## Ti₂Pd₃Sb [C2/m]
r2SCAN meta-GGA results
cell volume per atom: 16.3 Å³ per atom

## BaBe₂MnF₈ [C2/m]
r2SCAN+U results
cell volume per atom: 14.1 Å³ per atom

## CoRu₃ [P-6m2]
r2SCAN meta-GGA results
cell volume per atom: 12.9 Å³ per atom

## La₂CoGeO₆ [P2₁/c]
r2SCAN+U results
cell volume per atom: 12.0 Å³ per atom

## In₅Ga [Cmmm]
r2SCAN meta-GGA results
cell volume per atom: 25.0 Å³ per atom

## C16H12N2O8Zn [Fdd2]
r2SCAN+rVV10 results
cell volume per atom: 9.7 Å³ per atom

## Rb₃KHg₂F₉ [P-3m1]
r2SCAN meta-GGA results
cell volume per atom: 19.2 Å³ per atom

## K₇Ag₃O₈ [P1]
r2SCAN meta-GGA results
cell volume per atom: 18.8 Å³ per atom

## La₂Pd₃CuSn₄ [P-4m2]
r2SCAN meta-GGA results
cell volume per atom: 22.5 Å³ per atom

## Sr2LaPtO6 [P21/c]
r2SCAN meta-GGA results
cell volume per atom: 14.8 Å³ per atom

## Tl₂NpSnS₄ [P2/m]
r2SCAN+rVV10 results
cell volume per atom: 26.6 Å³ per atom

## Sc₅Co₂AuIn₂ [P4/mbm]
r2SCAN meta-GGA results
cell volume per atom: 19.5 Å³ per atom